Calculated properties

SnCa3H2 in Cmcm; DFT-r2SCAN; largest principal effective mass of holes 2.24 m0; splitting between the top two valence bands at the VBM 0.22 eV; smallest splitting between the lowest and next conduction bands near the conduction band minimum 0.66 eV; minimum energy spacing between the highest and second-highest valence bands near the band edge 0.13 eV; N_v*K* (holes) 2.2